Computed values

bare silicon (001) surface with a 2×1 reconstruction, band of the rock of SiH3 bonded to Si (2 modes per cell) at the reacting site after the step SiH4(g) → SiH3* + H* (at the two atoms of one dimer (bare Si and bare Si)), 2.4 nm² surface cell | r2SCAN+rVV10 (remark: the product may have lower forms) | harmonic wavenumber (intensity-weighted mean) 522 cm-1 | harmonic wavenumber with D in place of H 413 cm-1
alpha-quartz SiO2 (space group P3221), boron at the silicon position neighboring a missing oxygen atom, charge +1, C1 symmetry, local vibrational mode: the highest of 4, mainly a stretch of O-B | r²SCAN (remark: its lab check passed, but had no case like this) | harmonic wavenumber 1380 cm-1 | harmonic wavenumber (¹⁰B in place of ¹¹B at the defect's B) 1415 cm-1 | harmonic wavenumber (¹⁸O in place of ¹⁶O at an O 1.36 Å from the defect's B) 1355 cm-1
wurtzite GaN (space group P63mc), In on Ga's site next to interstitial H, charge -1, Cs symmetry, local vibrational mode: the 2nd highest of 3 | RPBE at r2SCAN's lattice | harmonic wavenumber (72-site cell, one k-point) 1353 cm-1
monoclinic HfZrO4 (space group Pc), yttrium at the zirconium position neighboring a hydrogen interstitial defect, polar orthorhombic phase, Hf and Zr in alternate (001) planes, charge 0, C1 symmetry, local vibrational mode: the highest of 3, mainly a stretch of O-H | RPBE at r2SCAN's lattice | harmonic wavenumber 3482 cm-1
4H-SiC (space group P63mc), hydrogen interstitial defect neighboring an oxygen interstitial defect, 4H polytype, charge +1, Cs symmetry, local vibrational mode: the 3rd highest of 7, mainly a stretch of C-O | RPBE at r2SCAN's lattice | harmonic wavenumber 1134 cm-1
hydroxylated monoclinic HfO2(-111), with 2.3 terminal OH and 2.3 bridging OH per nm², band of the bend of OH bonded to Hf (one mode per cell) at the reacting site before the step O-H* + HfBr4 → O-HfBr3* + HBr, 1.3 nm² cell | rev-vdW-DF2 (remark: such values missed their lab check in r2SCAN+rVV10) | harmonic wavenumber 680 cm-1
cubic diamond (C), oxygen interstitial defect, charge 0, C2 symmetry, further mode above the host's phonon bands: the 2nd highest of 2, largest on a C with 4 C as neighbours | r²SCAN | harmonic wavenumber 1437 cm-1
β-Si3N4(0001) with 6.0 NH2 and 6.0 NH per nm², band of the bend of NH bonded to two Si (the lower in wavenumber of 2 such; one mode per cell) at the reacting site after the step N-H* + SiMe2(NMe2)2 → N-SiMe(NMe2)2* + CH4, 1.5 nm² cell | PBEsol (remark: such values missed their lab check in r2SCAN+rVV10; the product may have lower forms) | harmonic wavenumber 923 cm-1
Ir(111), with a quarter layer of O in fcc hollows (2×2), band of the symmetric Ir-O stretch of O bonded to three Ir (4 modes per cell), 1.0 nm² surface cell | rev-vdW-DF2 (remark: such values missed their lab check in r2SCAN+rVV10) | harmonic wavenumber (intensity-weighted mean) 519 cm-1
OH-terminated α-Al2O3(0001) with 15.3 bridging OH nm⁻², loss peak (mostly the O-H stretch of OH bonded to two Al; the higher in wavenumber of 2 such) in the infrared difference spectrum (after less before, reacting groups only, field normal to the surface, 20 cm-1 line width) of the step O-H* + SiMe2(NMe2)2 → O-SiMe2(NMe2)* + HNMe2, 1.4 nm² surface cell | r2SCAN+rVV10 (remark: such values missed their lab check in r2SCAN+rVV10; the product may have lower forms) | harmonic wavenumber 3868 cm-1
gaseous WOI, name: iodooxotungsten | ωB97X-D3(BJ) | harmonic wavenumber (mode 1 of 3 in ascending order) 110 cm-1 | harmonic wavenumber (mode 2 of 3 in ascending order) 221 cm-1 | harmonic wavenumber (mode 3 of 3 in ascending order) 1053 cm-1
β-Ga2O3 (space group C2/m), carbon interstitial defect, charge +4, Cs symmetry, local vibrational mode: the 2nd highest of 4 found about its light atoms | HSE06 at r2SCAN's lattice (remark: its lab check passed, but had no case like this; further local modes may be missing) | harmonic wavenumber 1437 cm-1
monoclinic InGaZnO4 (space group P2/m), nitrogen at the oxygen position neighboring tungsten at the indium position, Ga and Zn ordered in rows, charge +2, Cs symmetry, local vibrational mode: the only one, mainly a stretch of W-N | PBEsol at r2SCAN's lattice (remark: its lab check passed, but had no case like this) | harmonic wavenumber 887 cm-1
gaseous PO2, name: phosphorus dioxide | ωB97X-D3(BJ) | harmonic wavenumber (mode 1 of 3 in ascending order) 402 cm-1 | harmonic wavenumber (mode 2 of 3 in ascending order) 1123 cm-1 | harmonic wavenumber (mode 3 of 3 in ascending order) 1381 cm-1
HfSiO4 (space group I41/amd), B on Si's site next to interstitial H, charge 0, C1 symmetry, local vibrational mode: the highest of 4, mainly a stretch of O-H | HSE06 at r2SCAN's lattice | harmonic wavenumber 3716 cm-1